Calculated properties

r2SCAN+D3(BJ) run on ZrPt2S3Se3 [P3m1] finished: bulk modulus = 46 GPa
SevenNet-0 (machine-learned potential) run on BiAlBr6 [R-3] finished: bulk modulus = 16 GPa
MACE-MPA-0 (machine-learned potential) run on YSO [#8] finished: bulk modulus = 90 GPa
GGA-PBEsol run on Ca3Ag2Ga [#123] finished: bulk modulus = 42 GPa
MACE-MPA-0 (machine-learned potential) run on TiMnFeGa [P-43m] finished: bulk modulus = 135 GPa
SevenNet-0 (machine-learned potential) run on La4Au3Ag [#25] finished: bulk modulus = 57 GPa
r2SCAN meta-GGA run on Pt5Au [#189], with the lattice vectors of Pt5Cu finished: bulk modulus = 329 GPa
PET-OMat-S (machine-learned potential) run on Na2LaReN4 [#82] finished: bulk modulus = 53 GPa
SevenNet-0 (machine-learned potential) run on Ba2LaBiO6 [#12] finished: bulk modulus = 101 GPa
GGA-PBEsol run on Ti5Mo [#164], with the lattice vectors of V5Mo finished: bulk modulus = 242 GPa
GGA-PBEsol run on ZrFeNi6 [#123] finished: bulk modulus = 204 GPa
rVV10 run on TiSHCl [#160] finished: bulk modulus = 49 GPa
SevenNet-l3i5 (machine-learned potential) run on Ni3IrPt4 [#139] finished: bulk modulus = 252 GPa
MACE-MPA-0 (machine-learned potential) run on ordered MnIr2Ga0.5Al0.5 [#123] finished: bulk modulus = 243 GPa
PET-OMat-S (machine-learned potential) run on Nb6CoPt [Pm-3] finished: bulk modulus = 189 GPa
GGA-PBEsol run on TlGaF6 [#148] finished: bulk modulus = 30 GPa
MACE-MPA-0 (machine-learned potential) run on V3WFe2 [#123] finished: bulk modulus = 237 GPa
MACE-MPA-0 (machine-learned potential) run on PuIn3 [#221] (remark: not the ground state) finished: bulk modulus = 51 GPa
rigid-ion Morse (force field) run on Mg2ZrSnO6 [#146] finished: bulk modulus = 184 GPa
PET-OMat-S (machine-learned potential) run on MnNi2Sb [#123] finished: bulk modulus = 89 GPa
CHGNet 0.3.0 (machine-learned potential) run on TlNiGaF6 [P312] finished: bulk modulus = 34 GPa
r2SCAN+rVV10 run on ordered CaCd0.5Zn0.5OS [#156] finished: bulk modulus = 78 GPa
PET-OMAD-S (machine-learned potential) run on Mg2Sn5S5Se2 [#160] finished: bulk modulus = 60 GPa
r2SCAN meta-GGA run on PdCo2PtIn2 [#156] finished: bulk modulus = 129 GPa
r2SCAN meta-GGA run on Sc3NiGa3Ge2 [#189] finished: bulk modulus = 101 GPa
GGA-PBEsol run on BaPbHgO2Cl2 [#8], with the lattice vectors of BaPbHgO2Br2 finished: bulk modulus = 19 GPa
GGA-PBEsol run on ScTa5 [C2/m] finished: bulk modulus = 158 GPa
MACE-MPA-0 (machine-learned potential) run on Cu2Co2TeO6 [C2/m] finished: bulk modulus = 77 GPa
Stillinger-Weber (force field) run on ordered Hg0.6Zn0.4Te [#8] finished: bulk modulus = 46 GPa
SevenNet-l3i5 (machine-learned potential) run on Lu2CuO4 [#139] finished: bulk modulus = 160 GPa
GGA-PBEsol run on Hf2Si [#189] finished: bulk modulus = 147 GPa
GGA-PBEsol run on Si3O4 [#55] finished: bulk modulus = 153 GPa